Simulation summary

(101) surface of α-cristobalite SiO2 with a single-silanol density of 4.9 nm⁻², etch step (*O)3SiF + HCl(g) + H2O(g) → (*O)2SiClF + *OH + H2O(g) (HCl breaking the Si-O back bond, with H2O as the proton's relay), 1.63 nm² cell | HSE06-D3(BJ)//r²SCAN+rVV10 with a CCSD(T) cluster correction (remark: not checked against measurements) | combined adsorption energy E_ads of both molecules in the pre-reaction complex (negative if favourable) -0.68 eV | net energy change from isolated reactants to isolated products 0.94 eV | reaction energy from separated reactants to adsorbed products 0.42 eV
β-Si3N4(0001) terminated with 6.0 NH2 and 6.0 NH groups per nm², reaction N-MoCl4* + NH3 + NH3 → N-MoCl3(NH2)* + NH3·HCl (co-reactant's ligand exchange; following N-H* + MoCl5 → N-MoCl4* + HCl; the grafted Mo is bonded to one N of the surface; one surface proton has also moved), 1.50 nm² cell | HSE06-D3(BJ)//r²SCAN+rVV10 (remark: not checked against measurements) | ΔE_coads, both molecules before reaction, negative means bound -1.26 eV | reaction energy from separated reactants to adsorbed products, before desorption -0.68 eV
Si(100)-(2×1), with one H on each dimer atom, etch step (*Si)2(*SiH)SiF + HF(g) + H2O(g) → (*Si)2SiF2 + *SiH2 + H2O(g) (HF breaking the Si-Si dimer bond, with H2O as the proton's relay), 1.18 nm² cell | rev-vdW-DF2//r²SCAN+rVV10 (remark: not checked against measurements) | combined adsorption energy of the two reactant molecules before reaction (negative = exothermic) -0.74 eV | energy of reaction between the separated reactants and the separated products -1.43 eV | reaction energy from the separated reactants to the adsorbed products, before desorption -1.62 eV | desorption energy of the product molecule 0.19 eV
chlorinated α-Al2O3(0001) (terminal Cl: 5.1 nm⁻², bridging OH: 5.1 nm⁻²), etch step *AlCl + *O + HF(g) + HF(g) → *AlCl-F + *O-H + HF(g) (HF splitting its H-F bond over AlCl and O, with a second HF as the proton's relay), 1.37 nm² cell | HSE06-D3(BJ)//r²SCAN+rVV10 (remark: not checked against measurements) | combined adsorption energy E_ads of both molecules in the pre-reaction complex (negative if favourable) -0.77 eV | net energy change from isolated reactants to isolated products -0.44 eV | E(separated products) − E(separated reactants) at the best site found -0.57 eV | reaction energy from separated reactants to adsorbed products -0.90 eV | desorption energy E_des of the volatile product 0.45 eV
(110)-oriented germanium in which every top surface atom carries one H atom, etch step (*Ge)(*GeH)2GeF + HF(g) + H2O(g) → (*Ge)(*GeH)GeF2 + *GeH2 + H2O(g) (HF breaking the Ge-Ge chain bond, with H2O as the proton's relay), 1.36 nm² cell | RPBE//r²SCAN+rVV10 (remark: not checked against measurements) | combined adsorption energy E_ads of both molecules in the pre-reaction complex (negative if favourable) -0.50 eV | net energy change from isolated reactants to isolated products 1.02 eV | reaction energy from separated reactants to adsorbed products 0.98 eV | desorption energy E_des of the volatile product 0.04 eV
aminated monoclinic HfO2(001) with bridging NH2 and OH densities of 3.8 and 3.8 nm⁻², etch step *Hf + *NH2 + HCl(g) + H2O(g) → *Hf-Cl + H2O(g) + NH3(g) (HCl turning NH2 into NH3, with H2O as the proton's relay), 1.06 nm² cell | RPBE//r²SCAN+rVV10 (remark: not checked against measurements; the surface is metastable, as it has a lower form) | combined adsorption energy of the two reactant molecules before reaction (negative = exothermic) -0.11 eV | energy of reaction between the separated reactants and the separated products -0.60 eV | best-site net reaction energy including product desorption, relative to the separated reactants -0.59 eV | reaction energy from the separated reactants to the adsorbed products, before desorption -0.92 eV
fluorinated rutile TiO2(110) (5.2 terminal F/nm², 5.2 bridging F/nm²), etch step *TiF2 + *O + HF(g) + HF(g) → *TiF2-F + *O-H + HF(g) (HF splitting its H-F bond over TiF2 and O, with a second HF as the proton's relay), at a site where one Ti atom starts bonded to O at 1.86, O at 1.90, O at 1.90, O at 2.02, F at 1.97, F at 1.97 Å, 1.15 nm² cell | RPBE//r²SCAN+rVV10 (remark: not checked against measurements; sensitive to the slab's thickness; the surface is metastable, as it has a lower form) | combined adsorption energy of the two reactant molecules before reaction (negative = exothermic) -0.11 eV | energy of reaction between the separated reactants and the separated products 1.08 eV | reaction energy from the separated reactants to the adsorbed products, before desorption 1.16 eV
H-terminated Si0.5Ge0.5(100)-(2×1) surface with one H per dimer atom, etch step (*Ge)(*Si)SiF2 + HF(g) + H2O(g) → (*Si)SiF3 + *GeH + H2O(g) (HF breaking the Si-Ge back bond, with H2O as the proton's relay; once the site has reacted with 1 HF), at a site where one Si atom starts bonded to F at 1.60, F at 1.60, Si at 2.35, Ge at 2.38 Å, 1.22 nm² cell | ωB97M-V//r²SCAN+rVV10 with a CCSD(T) cluster correction (remark: not checked against measurements; one random arrangement of the alloy) | combined adsorption energy of the two reactant molecules before reaction (negative = exothermic) -0.71 eV | energy of reaction between the separated reactants and the separated products -1.09 eV | reaction energy from the separated reactants to the adsorbed products, before desorption -1.12 eV | desorption energy of the product molecule 0.03 eV